compound, space group, system, method, remark, result
TaNbN2, P-6m2, +4.5% uniaxial strain along [11-20], DFT (LDA), -, mean atomic volume 11 Å3/atom
ordered GaP0.4As0.4Sb0.2, Imm2, -, GFN1-xTB (tight binding), -, mean atomic volume 24 Å3/atom
TiSiN2O, Cc, -, SevenNet-0+D3(BJ) (machine-learned potential), -, lowest zone-center optical phonon frequency (negative if imaginary) 136.2 cm-1
lithium iron oxide Li2FeO3, C2/m, -1% (001) biaxial strain, DFT-PBEsol, "doubtful: the average over energy may be far from the value at the Fermi level itself, and can even change the other way", spin polarisation of the electronic states near the Fermi level -99.64 %
ordered Ga0.5Al0.5P0.375As0.625, Pm, +1.6% axial strain in the [010] direction, HSE06@PBE, -, theoretical Eg 1.7 eV
bismuth sulphide, -, 2D slab, DFT-PBEsol, without LO-TO splitting, top zone-centre optical mode 289 cm-1
ordered BiSbS1.5Te1.5, R3m, -, DFT (LDA), -, bulk modulus 44 GPa
aluminum bismuth iron oxide AlBiFe2O6, R3, +1.5% axial strain in the [0001] direction, DFT-PBEsol, -, mh* (harmonic average over directions) 1.761 mₑ; max. atomic spin moment ms 3.649 μ_B; E_strain 1.026 meV per atom; uniaxial stress (tension positive) 2.220 GPa